{"formula": "4H-SiC/SiO2 heterostructure formed on the polar faces", "case": "C atom (bonded to 1 C at 1.57 Å and 3 Si at 1.92 to 1.94 Å; 1.7 Å from the defect's centre; 5.9 Å into the 4H-SiC from the interface at the C face (000-1) of 4H-SiC) at a Si vacancy (charge +1; spin moment 1 μB; 6.4 Å into the 4H-SiC from the interface at the C face (000-1) of 4H-SiC) in a stack", "xc": "PBEsol ΔSCF on HSE06 geometries", "remark": "atoms' shifts narrowly missed their lab check; one small model of the interface; atoms move off their sites", "C 1s initial-state shift referenced to the same atom without the defect [eV]": 1.14, "contribution of final-state screening to the carbon 1s XPS shift compared with the same atom without the defect [eV]": -0.09}